Computed values

Zr3Al3C5 [P6_3/mmc, no. 194], wavelength: 555, thickness: 200 / DFT (PBEsol) / a* (redness/greenness) -3 / b* color value (+ yellow, − blue) -6 / chroma 7 / solar-weighted absorptance of a planar surface 59 % / visible light transmittance of a film 200 nm thick 0.00 % / hyperbolic bandwidth 0.60 eV
Sc4Se3S2 [C2/m, no. 12], wavelength: 555, thickness: 200 / DFT (PBEsol) / a* (redness/greenness) -3 / b* color value (+ yellow, − blue) -10 / chroma 10 / solar-weighted absorptance of a planar surface 62 % / visible light transmittance of a film 200 nm thick 6 % / hyperbolic bandwidth 0.00 eV